Calculated properties

## fluorinated (001) surface of monoclinic HfO₂ with a bridging F coverage of 7.6 nm⁻², F atom (bonded to 2 Hf of the surface) of reacted NF3 (split into NO (with O from the slab, with no bond to the surface) and 3 × F (on Hf)), θ = 0.95 nm⁻²
PBEsol ΔSCF on r2SCAN+rVV10 geometries results
remark: not checked against measurements; one of several forms of this termination; the surface is metastable, as it has a lower form; other products may be lower
F 1s binding energy shift relative to F bonded to N in gas-phase NF₃: -2.88 eV